compound; case; functional; remark; result
wurtzite AlN with 16.7% Zn and 16.7% Ti on the cation sublattice; (0001) film at -1% biaxial strain, one quasi-random Al32Zn8Ti8N48 cell, single domain; r2SCAN+rVV10; -; "clamped-ion piezoelectric coefficient e33 -0.77 C/m²; ionic contribution to the piezoelectric coefficient e33 2.11 C/m²; frozen-ion elastic constant C33 441 GPa"
polar orthorhombic ZrO2 (space group 29) with cation-site Gd at 6.25% and compensating O vacancies on 1.56% of the O sublattice; (111) film at -2% biaxial strain, one quasi-random Zr30Gd2O63 cell, single domain, axis 1 the long one and 3 along the polarization as counted from fluorite; r2SCAN+rVV10; the polar phase is strongly distorted; "clamped-ion piezoelectric coefficient e33 0.48 C/m²; ionic contribution to the piezoelectric coefficient e33 -0.48 C/m²; frozen-ion elastic constant C33 460 GPa"
polar Pca2₁ phase of Hf0.5Zr0.5O2 with 6.25 cat.% Ge; (001) film at +2% biaxial strain, one quasi-random Hf15Zr15Ge2O64 cell, single domain, axis 1 the long one and 3 along the polarization as counted from fluorite; r2SCAN+rVV10; -; "clamped-ion piezoelectric coefficient e33 0.50 C/m²; ionic contribution to the piezoelectric coefficient e33 -2.95 C/m²; frozen-ion elastic constant C33 424 GPa"
cation-deficient wurtzite Al0.75Sc0.25N with 2.08% of cation sites vacant to compensate Zr on 6.25% of cation sites; (0001) film at 0% biaxial strain, one quasi-random Al32Sc12Zr3N48 cell, single domain; r2SCAN+rVV10; -; "clamped-ion piezoelectric coefficient e33 -0.43 C/m²; ionic contribution to the piezoelectric coefficient e33 3.12 C/m²; frozen-ion elastic constant C33 375 GPa"
wurtzite GaN with In on 16.7% of the cation sites; (0001) film at -2% biaxial strain, one quasi-random Ga40In8N48 cell, single domain; r2SCAN+rVV10; -; "clamped-ion piezoelectric coefficient e33 -0.92 C/m²; ionic contribution to the piezoelectric coefficient e33 1.59 C/m²; frozen-ion elastic constant C33 469 GPa"
wurtzite Al0.75Sc0.25N with B on 4.17% of the cation sites; stress-free, one quasi-random Al34Sc12B2N48 cell, single domain; r2SCAN+rVV10; -; "clamped-ion piezoelectric coefficient e33 -0.51 C/m²; ionic contribution to the piezoelectric coefficient e33 2.73 C/m²; frozen-ion elastic constant C33 394 GPa"
polar orthorhombic HfO2 (space group 29) with cation-site Fe at 18.8% and compensating O vacancies on 4.69% of the O sublattice; stress-free, one quasi-random Hf26Fe6O61 cell, single domain, axis 1 the long one and 3 along the polarization as counted from fluorite; r2SCAN+rVV10; -; "clamped-ion piezoelectric coefficient e33 0.54 C/m²; ionic contribution to the piezoelectric coefficient e33 -2.06 C/m²; frozen-ion elastic constant C33 438 GPa"
wz-ZnO with a cation-site Ca concentration of 25%; (0001) film at +1% biaxial strain, one quasi-random Zn36Ca12O48 cell, single domain; r2SCAN+rVV10; -; "clamped-ion piezoelectric coefficient e33 -0.50 C/m²; ionic contribution to the piezoelectric coefficient e33 2.39 C/m²; frozen-ion elastic constant C33 241 GPa"
HfO2 in space group Pca2₁ (No. 29); (111) film at +1% biaxial strain, single domain, axis 1 the long one and 3 along the polarization as counted from fluorite; r2SCAN+rVV10; -; "clamped-ion piezoelectric coefficient e33 0.62 C/m²; ionic contribution to the piezoelectric coefficient e33 -1.96 C/m²; frozen-ion elastic constant C33 445 GPa"
wz-AlN with a cation-site Gd concentration of 8.33%; (0001) film at +1% biaxial strain, one quasi-random Al44Gd4N48 cell, single domain; r2SCAN+rVV10; -; "clamped-ion piezoelectric coefficient e33 -0.43 C/m²; ionic contribution to the piezoelectric coefficient e33 2.24 C/m²; frozen-ion elastic constant C33 421 GPa"
wz-Al0.67Sc0.33N with a cation-site Y concentration of 8.33%; stress-free, one quasi-random Al28Sc16Y4N48 cell, single domain; r2SCAN+rVV10; -; "clamped-ion piezoelectric coefficient e33 -0.49 C/m²; ionic contribution to the piezoelectric coefficient e33 3.09 C/m²; frozen-ion elastic constant C33 345 GPa"
polar orthorhombic (Pca21) Hf0.5Zr0.5O2 with uncompensated vacancies on 3.12% of the O sites; (111) film at +2% biaxial strain, one quasi-random Hf16Zr16O62 cell, single domain, axis 1 the long one and 3 along the polarization as counted from fluorite; r2SCAN+rVV10; -; "clamped-ion piezoelectric coefficient e33 0.64 C/m²; ionic contribution to the piezoelectric coefficient e33 -2.39 C/m²; frozen-ion elastic constant C33 404 GPa"
polar orthorhombic HfO2 (space group 29) with cation-site Ba at 6.25% and compensating O vacancies on 3.12% of the O sublattice; (001) film at 0% biaxial strain, one quasi-random Hf30Ba2O62 cell, single domain, axis 1 the long one and 3 along the polarization as counted from fluorite; r2SCAN+rVV10; -; "clamped-ion piezoelectric coefficient e33 0.53 C/m²; ionic contribution to the piezoelectric coefficient e33 -2.01 C/m²; frozen-ion elastic constant C33 420 GPa"
wurtzite GaN with 8.33% Ca and 8.33% Si on the cation sublattice; stress-free, one quasi-random Ga40Ca4Si4N48 cell, single domain; r2SCAN+rVV10; -; "clamped-ion piezoelectric coefficient e33 -0.82 C/m²; ionic contribution to the piezoelectric coefficient e33 1.62 C/m²; frozen-ion elastic constant C33 436 GPa"
wz-Al0.67Sc0.33N with a cation-site Ga concentration of 16.7%; (0001) film at -1% biaxial strain, one quasi-random Al24Sc16Ga8N48 cell, single domain; r2SCAN+rVV10; -; "clamped-ion piezoelectric coefficient e33 -0.68 C/m²; ionic contribution to the piezoelectric coefficient e33 2.65 C/m²; frozen-ion elastic constant C33 378 GPa"
wz-AlN with a cation-site Ga concentration of 16.7%; stress-free, one quasi-random Al40Ga8N48 cell, single domain; r2SCAN+rVV10; -; "clamped-ion piezoelectric coefficient e33 -0.52 C/m²; ionic contribution to the piezoelectric coefficient e33 1.86 C/m²; frozen-ion elastic constant C33 476 GPa"
wurtzite AlN; (0001) film at +2% biaxial strain, single domain; r2SCAN+rVV10; -; "clamped-ion piezoelectric coefficient e33 -0.33 C/m²; ionic contribution to the piezoelectric coefficient e33 2.22 C/m²; frozen-ion elastic constant C33 433 GPa"
HfO2 in the polar orthorhombic Pca2_1 structure with Y replacing 12.5% and Ce replacing 6.25% of the cations, charge-balanced by vacancies on 3.12% of the O sites; stress-free, one quasi-random Hf26Y4Ce2O62 cell, single domain, axis 1 the long one and 3 along the polarization as counted from fluorite; r2SCAN+rVV10; the polar phase is strongly distorted; "clamped-ion piezoelectric coefficient e33 0.38 C/m²; ionic contribution to the piezoelectric coefficient e33 -0.88 C/m²; frozen-ion elastic constant C33 443 GPa"
wurtzite AlN with Sc on 4.17% of the cation sites; stress-free, one quasi-random Al46Sc2N48 cell, single domain; r2SCAN+rVV10; -; "clamped-ion piezoelectric coefficient e33 -0.45 C/m²; ionic contribution to the piezoelectric coefficient e33 2.05 C/m²; frozen-ion elastic constant C33 458 GPa"
wurtzite ZnO with Mg on 66.7% of the cation sites; (0001) film at 0% biaxial strain, one quasi-random Mg32Zn16O48 cell, single domain; r2SCAN+rVV10; -; "clamped-ion piezoelectric coefficient e33 -0.29 C/m²; ionic contribution to the piezoelectric coefficient e33 1.95 C/m²; frozen-ion elastic constant C33 271 GPa"
polar orthorhombic (Pca21) ZrO2 with Sn on 6.25% of the cation sites; stress-free, one quasi-random Zr30Sn2O64 cell, single domain, axis 1 the long one and 3 along the polarization as counted from fluorite; r2SCAN+rVV10; -; "clamped-ion piezoelectric coefficient e33 0.64 C/m²; ionic contribution to the piezoelectric coefficient e33 -2.68 C/m²; frozen-ion elastic constant C33 423 GPa"
wz-GaN with a cation-site Sc concentration of 50%; (0001) film at +2% biaxial strain, one quasi-random Ga24Sc24N48 cell, single domain; r2SCAN+rVV10; -; "clamped-ion piezoelectric coefficient e33 -0.59 C/m²; ionic contribution to the piezoelectric coefficient e33 4.35 C/m²; frozen-ion elastic constant C33 304 GPa"
cation-deficient wurtzite Al0.67Sc0.33N with 6.25% of cation sites vacant to compensate Ti on 18.8% of cation sites; stress-free, one quasi-random Al20Sc16Ti9N48 cell, single domain; r2SCAN+rVV10; -; "clamped-ion piezoelectric coefficient e33 -0.04 C/m²; ionic contribution to the piezoelectric coefficient e33 6.39 C/m²; frozen-ion elastic constant C33 345 GPa"
wurtzite AlN with 16.7% Ca and 16.7% Si on the cation sublattice; (0001) film at -1% biaxial strain, one quasi-random Al32Ca8Si8N48 cell, single domain; r2SCAN+rVV10; functionals disagree widely; "clamped-ion piezoelectric coefficient e33 -0.50 C/m²; ionic contribution to the piezoelectric coefficient e33 1.34 C/m²"